Simulation summary

At the r2SCAN+U level, Rb5UF9 [Cmc2_1, No. 36] shows a magnetisation of 0.079 T.

At the DFT-r2SCAN level, Cu3MnTe2S2 [Cmm2, No. 35] shows a magnetisation of 0.13 T and a spin polarisation at Fermi level of 77 %.

According to r2SCAN+U, AgCrF4 [Cmmm] has a magnetisation of 0.41 T.

According to DFT-r2SCAN, BaCuPdF6 [C2, No. 5] has a magnetisation of 0.079 T.

At the DFT-r2SCAN level, Sc12IrIn3 [P4/mmm, No. 123] shows a magnetisation of 0.12 T and a spin polarisation at Fermi level of 39 %.

At the DFT-r2SCAN level, Ti3Ag2 [I4/mmm] shows a magnetisation of 0.060 T and a spin polarisation at Fermi level of 31 %.

According to DFT-r2SCAN, Na3Cd2PtO6 [C2/m, No. 12] has a magnetisation of 0.079 T and a spin polarisation at Fermi level of -96 %.

According to r2SCAN+U, LiNiF4 [P2_1/c, No. 14] has a magnetisation of 0.19 T.